First-principles data

crystal; space group; system; theory; remark; result
CaCr4S8; No. 166; FM; GGA-PBE; doubtful; "DOS within ~0.4 eV of E_F 0.530 states/eV per atom; spin polarization near the Fermi level 95.34 %"
VCo2Si6; No. 164; -; GGA-PBE; -; "mass per unit volume 4.548 g cm⁻³; nearest-neighbor distance averaged over all atoms 2.319 Å; cell length a 3.651 Å; length of lattice vector c 10.67 Å; mean distance between the vanadium site and the 8 closest atoms 2.592 Å"
CoAuSi4; No. 166; biaxial ε_∥ = -0.8%, (10-10) plane; PET-OMAD-S (machine-learned potential); -; "strain energy 1.247 meV per atom; mean in-plane stress σ_∥ (positive = tensile) -1.637 GPa"
kalsilite (KAlSiO4); No. 173; biaxial ε_∥ = -1%, (11-20) plane; PET-OMAD-S (machine-learned potential); -; "strain energy 1.428 meV per atom; mean in-plane stress σ_∥ (positive = tensile) -1.597 GPa"
NbC; P-6m2; on the lattice of NbN; PBE+rVV10L; -; "DOS within ~0.2 eV of E_F 0.736 states/eV per atom; Fermi-surface average of v_F 4.026 10⁵ m/s"
CuIn; No. 123; -; PBEsol+D3(BJ); -; DOS within ~0.2 eV of E_F 0.344 states/eV per atom
PdPt; No. 123; in the PdNi lattice; EAM (force field); -; "G_VRH 86.49 GPa; E_Hill 242.7 GPa; C11 549.7 GPa; C12 315.1 GPa; C13 393.4 GPa; C33 453.1 GPa"
HfGe3O8; No. 111; -; r²SCAN; -; mean atomic volume 10.1 Å³/atom
Na2BiSbO6; No. 146; biaxial ε_∥ = -0.5%, (0001) plane; GGA-PBE; -; mean atomic volume 14.3 Å³/atom
RuNi; No. 123; -; PET-OMat-S (machine-learned potential); without LO-TO splitting; top zone-centre optical mode 231 cm^-1
Ti3HfCN3; No. 160; biaxial ε_∥ = -1%, (0001) plane; GGA-PBE; -; strain perpendicular to the (0001) plane 0.644 %
ordered WS1.5Se0.5; -; 2D slab, +1% uniaxial strain along the shortest lattice vector; PBE0@PBE; doubtful; electron affinity (EA) 2.89 eV